DD-RSH-CAM gives the Ge_Cd defect in ordered Mg0.75Cd0.25Te [P-43m] (atomically ordered alloy) a nearest-neighbor Ge-Te distance (charge state +2) of 2.62 Å, an off-centre displacement of the Ge atom at charge +2 of 0.02 Å, a nearest-neighbor Ge-Te distance (charge state +1) of 2.75 Å, an off-centre displacement of the Ge atom at charge +1 of 0.00 Å, a nearest-neighbor Ge-Te distance (charge state -1) of 2.88 Å and an off-centre displacement of the Ge atom at charge -1 of 1.16 Å.